gaseous AlBr3(PMe3)⁺ (doublet, cation of: tribromo(trimethylphosphine)aluminium) was studied in ωB97X-D3(BJ), where its central atom–ligand distance d(Al–Br) equals 2.230 angstrom, its R_Al–P equals 2.733 angstrom, its Br-Al-Br bond angle (min.) equals 120 °, its θ_max(Br–Al–Br) equals 121 °, its narrowest Br–Al–P angle equals 86 ° and its largest bromine–aluminum–phosphorus bond angle equals 90 °. the reactant complex of the gas-phase ligand exchange MoO2Br2 + Al(N(CH3)2)3 → MoO2(N(CH3)2)Br + Al(N(CH3)2)2Br (singlet) was studied in ωB97X-D3(BJ), where its Al–Br distance (bond formed in the reaction) equals 4.75 angstrom and its MBO(Al–Br) for the bond formed during the reaction equals 0.00. Within ωB97X-D3(BJ), the gas-phase ligand-exchange TS for SiBr4 + AlCl3 → SiBr3Cl + AlBrCl2 (on the singlet potential energy surface) is found to have a r(Al–Br) for the bond being formed of 2.37 angstrom and a BO_Mayer(Al–Br) of the forming bond of 0.76. Within ωB97X-D3(BJ), the product complex (PC) for the ligand exchange NbBr5(g) + Al(CH3)2Cl(g) → NbBr4Cl(g) + Al(CH3)2Br(g) (calculated as a singlet) is found to have an Al–Br distance (bond formed in the reaction) of 2.44 angstrom and a MBO(Al–Br) for the bond formed during the reaction of 0.56. the reactant complex (RC) for the ligand-exchange reaction MoO2Br2 + Al(CH3)3 → MoO2(CH3)Br + Al(CH3)2Br in the gas phase (calculated as a singlet) was studied in ωB97X-D3(BJ), where its Al–Br distance (bond formed in the reaction) equals 4.72 angstrom and its MBO(Al–Br) for the bond formed during the reaction equals 0.00. a reaction intermediate of NbBr5 + Al(C2H5)3 → Nb(C2H5)Br4 + Al(C2H5)2Br (ligand exchange, gas phase) (singlet state, old and new bonds both present) was studied in ωB97X-D3(BJ), where its Al–Br distance (bond formed in the reaction) equals 2.40 angstrom and its MBO(Al–Br) for the bond formed during the reaction equals 0.55. Within PBE0-D3(BJ), gaseous AlBr3(OMe2) is found to have a r(Al-Br) between the central atom and the ligand of 2.275 angstrom, a r(Al-O) between the central atom and the ligand of 1.920 angstrom, an intrinsic atomic orbital charge on the central Al of 0.82 e and a q_Bader(Al), central atom of 2.39 e. gaseous AlBrI2 (name: bromodiiodoaluminium) was studied in ωB97X-D3(BJ), where its R_Al–Br equals 2.226 angstrom, its central atom–ligand distance d(Al–I) equals 2.423 angstrom, its narrowest Br–Al–I angle equals 119 °, its largest bromine–aluminum–iodine bond angle equals 120 ° and its angle between two Al–I bonds equals 121 °. the reactant complex of the gas-phase ligand exchange TaBr5 + AlCl3 → TaBr4Cl + AlBrCl2 (singlet) was studied in ωB97X-D3(BJ), where its Al–Br distance (bond formed in the reaction) equals 2.50 angstrom and its MBO(Al–Br) for the bond formed during the reaction equals 0.55. Within ωB97X-D3(BJ), the gas-phase ligand-exchange TS for NbBr5 + AlH3 → NbHBr4 + AlH2Br (step 2 of the 2-step singlet mechanism) is found to have an Al–Br distance (bond formed in the reaction) of 2.36 angstrom and a MBO(Al–Br) for the bond formed during the reaction of 0.75.